Simulation summary

[LAK on r2SCAN geometries] a-InGaZnO (In:Ga:Zn = 4:1:1), O atom (bonded to 4 In; 3.28 Å from the defect) at an O vacancy holding one H (charge +1; as H on metal; the missing O was bonded to 4 In; nearest metals In at 2.1 Å, In at 2.2 Å, In at 2.3 Å, In at 2.8 Å and In at 3.8 Å) (remark: such values missed their lab check; a learned potential made the glass): ¹⁷O C_Q = -2.81 MHz
[r2SCAN+rVV10] hydroxylated (101) face of α-cristobalite SiO2 with 4.9 OH nm⁻² present as single silanols, band of the bend of OH bonded to Hf and In (one mode per cell) at the reacting site after the step Hf-O-H* + InMe3 → Hf-O-InMe2* + CH4 (earlier: HfCl4 binds at O-H and loses Cl as HCl, then H2O replaces the grafted group's Cl with OH, releasing HCl (three times)), in-plane cell area of 1.6 nm² (remark: not checked against measurements; the product may have lower forms): IR intensity per cell from the dynamic dipole normal to the surface = 0.5 km/mol
[r2SCAN+rVV10//rev-vdW-DF2] the reaction Cu(CH3CH(CH3)NC(CH2)NCH(CH3)CH3)* → Cu* + CH3CH(CH3)NC(CH2)NCH(CH3)CH3* on Al/Cu-terminated η2-CuAl(001) (axes b < c < a) (remark: the same calculation in rev-vdW-DF2 missed its lab check): ETS − EIS, with the adsorbed reactant as initial state = 1.09 eV
[DD-PBE0] O_i in a melt-quenched a-InGaZnO4 model, dT/dt = -3 K/ps during the quench, at a site where it rests at charge 0 as a peroxide ion, with O bonded to Ga at 2.01 Å, In at 2.19 Å, In at 2.30 Å, and O bonded to Zn at 1.96 Å, In at 2.42 Å, Fermi level at the conduction band minimum, against ½O2 (remark: a learned potential made the glass; not checked against measurements, and a related check on crystals missed; a single hole may be bound too weakly; one site in one model): charged-state formation energy (q = -1) = 0.05 eV
[RPBE on r2SCAN geometries] substitutional Na on the Ti site in amorphous Ru50Ti50, site average (remark: the same calculation in r2SCAN missed its lab check; a learned potential made the glass; other atoms move most in some hops; some hops don't start from their lowest state; only 1 site gave a value; sites were chosen for an easy hop of the host's atom): ΔEa vs Ti self-diffusion, vacancy hop (barrier difference − binding) = -0.92 eV
[r2SCAN on HSE06 geometries] antiferrodistortive SrTiO3, manganese at the titanium position (Mn(Ti)), charge -1, spin 2, about C1 symmetry, nucleus: O with 1 Ti at 1.93 Å, 1 Mn at 1.94 Å and 4 Sr at 2.71 to 2.79 Å, 1.94 Å from the atom with the most spin (remark: some of the distortion may be the host's own; in a test radical the isotropic part was over 25% off the all-electron value): ¹⁷O A_iso = -1.11 MHz, axial component of the ¹⁷O hyperfine tensor, (A∥ − A_iso)/2 = 1.45 MHz
[rev-vdW-DF2] dissociation of adsorbed N2H4 into 2 adsorbed NH2 on Ru(10-15) with 8.9 preadsorbed NH per nm², in-plane cell area 1.35 nm² (remark: the layer rearranges into a higher form than its reference, and a lower one may exist): breaking N–N bond length in the transition state = 1.84 angstrom, TS imaginary mode frequency with a frozen slab (absolute value) = 425 cm⁻¹, net charge on the adsorbate at the saddle point (Bader partitioning) = -0.13 e, zero-point energy contribution to the forward activation barrier = -0.11 eV
[harmonic transition-state theory on optB88-vdW//rev-vdW-DF2] reaction NiCp2* → Ni(Cp)* + (Cp)* on Ni/Si-terminated NiSi(111) precovered with 7.8 Ni per nm², in-plane cell area 1.54 nm² (remark: the same calculation in rev-vdW-DF2 missed its lab check on clean surfaces' barriers; may be too fast, as any rise to the separated fragments isn't counted): log10 of the reactive sticking probability at 300 °C = 0.0
[rev-vdW-DF2] bare (110)-oriented Mo, band of the symmetric C-H stretch of CH2 bonded to C and Zn (one mode per cell) at the reacting site after the step ZnEt2 → ZnEt* + Et*, in-plane cell area of 1.1 nm² (remark: the product may have lower forms): average interatomic distance in the bonds that stretch = 1.105 angstrom
[RPBE//r2SCAN+rVV10] amorphous HfO2 with 6.7 F per nm², ligand transfer F* + CCl4 → Cl* + CFCl3, which hands Cl to a top Hf atom (originally bonded to 5 F and 1 O), 1.19 nm² cell (remark: not checked against measurements; one patch of a glass that a learned potential made; the surface is metastable, as it has a lower form): pre-reaction adsorption energy, negative for a bound state = 0.37 eV, reaction energy from the separated reactants to the separated products = 0.08 eV, final-state energy before desorption, relative to the separated reactants = 0.50 eV, E_des of the gaseous product = -0.41 eV
[LAK on r2SCAN geometries] amorphous In-Ga mixed oxide with a molar In-to-Ga ratio of 1:1, O atom (bonded to 1 In and 2 Ga; 2.65 Å from the defect) at an O vacancy holding one H (charge +1; as H on metal; the missing O was bonded to 3 In and 1 Ga; nearest metals Ga at 1.9 Å, In at 2.3 Å, In at 2.6 Å, In at 2.7 Å and Ga at 3.6 Å) (remark: such values missed their lab check; a learned potential made the glass): ¹⁷O C_Q = 4.64 MHz
[HSE06] rutile GeO2, nickel at the germanium position (Ni(Ge)), total spin moment of 1 μB in the -1 charge state and 2 μB in the -2 charge state (remark: from an extrapolated curve; such barriers missed their lab check, and real ones can be far lower): classical hole trapping barrier from configuration-coordinate potential energy curves, defect charge -2 before capture = 0.38 eV
[DLPNO-CCSD(T)/CBS//B3LYP-D4 plus ωB97M-V/SMD solvation] the aqueous cleavage of the Si-O bond of SiH3-OH by acid hydrolysis with H3O⁺, 3 further explicit waters, etchant at 1 mol/L, associative path (remark: this method missed its lab check; the change with temperature is unreliable; probably too high, as the hydronium must stay beside the bond): log10 of the Eyring rate constant per bond (s⁻¹) at 80 °C and 1 M etchant = 4.5, log10 of the Eyring rate constant per bond (s⁻¹) at 160 °C and 1 M etchant = 4.7
[TASK on r2SCAN geometries] hexagonal ZnO (P63mc) in which Lu substitutes for 1.39% of the Zn (dopant concentration 5.9×10²⁰ cm⁻³), without spin-orbit coupling, periodic arrangement of neutral dopant atoms, undoped bulk r2SCAN cell dimensions (remark: not checked against measurements): Fermi energy measured from the bottom of the conduction band in the dopant-free host with as many added electrons and a uniform neutralizing background = 0.793 eV
[r²SCAN] amorphous In-Ga-Zn oxide (In:Ga:Zn = 2:1:1), O atom (bonded to 1 In and 2 Ga; 2.86 Å from the defect) at an O vacancy holding one H (charge +1; as H on metal; the missing O was bonded to 3 In and 1 Zn; nearest metals In at 2.0 Å, Zn at 2.0 Å, In at 2.3 Å, In at 2.4 Å and Ga at 3.2 Å) (remark: such values missed their lab check; a learned potential made the glass): ¹⁷O C_Q = 5.42 MHz, electric field gradient asymmetry parameter = 0.89
[harmonic transition-state theory on r2SCAN+rVV10//rev-vdW-DF2] the reaction Hf(NH)I3* → Hf(NH)I2* + I* on Hf/N-terminated HfN(100) (remark: the same calculation in rev-vdW-DF2 missed its lab check on barriers): log10 of the forward rate constant in s⁻¹ at 200 °C = 5.7, log10 of the forward rate constant in s⁻¹ at 300 °C = 6.9, log10 of the forward rate constant in s⁻¹ at 400 °C = 7.8, log₁₀(k_−1/s⁻¹), reverse step, per site with θ = 1 for each reacting adsorbate, T = 300 °C = 9.5
[TASK] O vacancy with added H and F near the interface of orthorhombic Hf0.5Zr0.5O2(100) on amorphous SiO2, offset 0.7 Å from interface no. 1 toward the interior of the orthorhombic Hf0.5Zr0.5O2 (remark: one site in one model; its depth differs with its charge; the same calculation in HSE06 missed its lab check): Et − EV (+2/0, o-Hf0.5Zr0.5O2) = 3.70 eV, Et − EV (0/-2, o-Hf0.5Zr0.5O2) = 4.87 eV
[r2SCAN-D4/SMD//B3LYP-D4] aqueous cleavage of the Si-H bond of Si(OH)-H on an edge of a ten-atom cage cut from silicon and capped with H, as on a (100) face (a cluster model of silicon) by F⁻ with NH4⁺, with 3 extra water molecules treated explicitly, 1 mol L⁻¹ preassembled etchant, via an associative pathway (remark: this method missed its lab check; the change with temperature is unreliable): log10 of the reaction rate per bond in 1/s from the Eyring equation at 80 °C with the preassociated etchant complex at 1 M = 2.9
[PBE0-D3(BJ)/SMD//B3LYP-D4] aqueous-phase scission of the silicon–nitrogen bond in SiF3-NHCH3 (a molecular model for SiCN) by H3PO4, extra explicit waters: 3, etchant: 1 M, mechanism: associative (remark: this method missed its lab check; in ωB97M-V/SMD it lies below a neighboring minimum, so is no barrier from that side): TS4 Gibbs energy ΔG referenced to the separate reactants at 25 °C (transfer of hydrogen) = -61.7 kJ mol⁻¹
[r²SCAN] a-InGaZnO (In:Ga:Zn = 2:1:3), Zn atom (neighbours O at 1.95, 1.96, 1.99 and 2.13 Å; nearest metal Ga at 2.80 Å), pristine, quenched model 5 (remark: not checked against measurements; a learned potential made the glass): ΔEB(Zn 1s, initial state) with respect to the pristine-film Zn average = 0.22 eV
[r²SCAN] a-InGaZnO (In:Ga:Zn = 5:1:6), O atom (bonded to 2 In and 1 Zn; 3.27 Å from the defect) at interstitial H (charge -1; as a hydroxyl; nearest metals Zn at 2.4 Å, Zn at 2.4 Å, In at 2.6 Å, In at 2.7 Å and Ga at 3.1 Å) (remark: not checked against measurements; a learned potential made the glass; it may ionize in a larger cell; metals trap two of the electrons, and in HSE06 such forms are almost never as stable as charge +1; without the cell's charged background, about 0.2 eV higher per unit of positive charge; with the core hole its sign may differ): ΔEB(O 1s, initial state) with respect to the pristine-film O average = -0.20 eV, O 1s binding energy shift in the initial-state approximation, relative to the same atom without the defect = -0.15 eV
[LAK on r2SCAN geometries] amorphous Ga-Zn mixed oxide with a molar Ga-to-Zn ratio of 5:1, O atom (bonded to 3 Ga at 1.82 to 1.99 Å), pristine, quenched model 6 (remark: such values missed their lab check; a learned potential made the glass; the sign means little, as η is near 1): ¹⁷O C_Q = -3.99 MHz
[detailed balance with unit sticking on r2SCAN+rVV10//rev-vdW-DF2] CH2CHCHCH2 bound to the silicon-terminated (10-11) face of hexagonal-phase MoSi2 (remark: the same calculation in rev-vdW-DF2 missed its lab check on binding energies): log10 k_des (s⁻¹) at 200 °C = 0.1, log10 k_des (s⁻¹) at 300 °C = 3.2, log10 k_des (s⁻¹) at 400 °C = 5.4
[HSE06 on r2SCAN geometries] a-InGaZnO (In:Ga:Zn = 2:1:2), In atom (bonded to 5 O; 3.60 Å from the defect) at an O vacancy holding one H (charge +1; as H on metal; the missing O was bonded to 1 Ga and 3 Zn; nearest metals Zn at 2.0 Å, Zn at 2.2 Å, Ga at 2.3 Å, Zn at 2.7 Å and Zn at 3.3 Å) (remark: such values missed their lab check, which had only other elements; a learned potential made the glass): nuclear quadrupole interaction constant C_Q(¹¹⁵In) = -245 MHz
[PBEsol on HSE06 geometries] wurtzite AlN, vacancy–silicon defect pair (V(Al)–Si(Al)), charge -1, spin 1/2, about C1 symmetry, nucleus: Al with 4 N at 1.86 to 1.89 Å, 1.88 Å from the atom with the most spin: ²⁷Al CQ = -4.13 MHz, integrated spin magnetization in the atom's Voronoi volume = 0.005 electrons
[r²SCAN] Ni2 Si1 (Pnma), vacancy-mediated bismuth diffusion, initial Bi substitution on the Ni sublattice with an Ni vacancy, most stable pair places Bi on a Si site, setting b < a < c (remark: this method missed its lab check; an upper bound): Q at fixed vacancy concentration = 0.70 eV
[PBEsol on HSE06 geometries] sinoite (Si2N2O), manganese at the silicon position (Mn(Si)), charge -2, spin 5/2, about C1 symmetry, nucleus: Si with 1 O at 1.64 Å and 3 N at 1.64 to 1.75 Å, 3.0 Å from the atom with the most spin: integrated spin magnetization in the atom's Voronoi volume = 0.017 electrons
[LAK ΔSCF on r2SCAN geometries] amorphous In-Ga mixed oxide with a molar In-to-Ga ratio of 3:1, O atom (neighbours Ga at 1.93 Å (which has 4 O), In at 2.20 Å (5 O), In at 2.37 Å (5 O), In at 2.42 Å (6 O); 3.18 Å from the defect) at an O vacancy (charge 0; the missing O was bonded to 2 In and 2 Ga; nearest metals Ga at 1.7 Å, In at 2.3 Å, Ga at 2.4 Å, In at 2.5 Å and Ga at 3.5 Å) (remark: not checked against measurements; a learned potential made the glass; the structure isn't a minimum in HSE06; it may ionize in a larger cell): O 1s binding energy relative to the average for oxygen in the defect-free film = 0.64 eV
[ωB97M-V//ωB97X-D3(BJ)] gaseous Sn(dmae)2, name: bis(2-dimethylaminoethoxo)tin: r_rms of the orbital vacated on vertical ionisation = 2.2 angstrom
[rev-vdW-DF2 on r2SCAN+rVV10 geometries] a-ZnSnO3, reaction Zn-O + H2O → Zn-OH + H-O of one molecule with one Zn-O bond, at a representative 2.06 Å Zn–O bond, with the attacked Zn coordinated by 5 O, and the leaving O by 2 Sn and 2 Zn at 104°, 109° and 110° to that bond (remark: the same calculation in r2SCAN+rVV10 missed its lab check on reaction energies; a learned potential made the glass; other bonds change too; the search is unsure in glasses with a metal; the energy may include a settling of the glass): energy change on reaction, starting from the free gas and the gas-free glass (negative when favoured) = 1.18 eV
[HSE06 ΔSCF on r2SCAN geometries] amorphous Ga-Zn mixed oxide with a molar Ga-to-Zn ratio of 1:1, Zn atom (with a share of the trapped electrons; neighbours O at 1.95, 2.08 and 2.13 Å; nearest metal Ga at 2.40 Å; 1.39 Å from the defect) at an O vacancy (charge 0; the missing O was bonded to 2 Ga and 1 Zn; nearest metals Zn at 1.4 Å, Ga at 1.7 Å, Ga at 3.0 Å, Ga at 3.1 Å and Ga at 3.4 Å) (remark: not checked against measurements; a learned potential made the glass): Zn 2p binding energy relative to the average for zinc in the defect-free film = -0.33 eV
[HISS + transition-state theory with r2SCAN prefactors] interstitial F in amorphous In-Ga-Zn oxide (In:Ga:Zn = 1:3:6), mean over sites (remark: a learned potential made the glass; not checked against measurements; a lower hop is often missed; one hop doesn't show how mobile it is; leaves out hops that are too fast for the theory, which lowers the mean): log₁₀(k/s⁻¹) for the lowest-barrier F hop to another site, q = -1, 100 °C = 0.2, log₁₀(k/s⁻¹) for the lowest-barrier F hop to another site, q = -1, 250 °C = 3.9, log₁₀(k/s⁻¹) for the lowest-barrier F hop to another site, q = -1, 400 °C = 5.9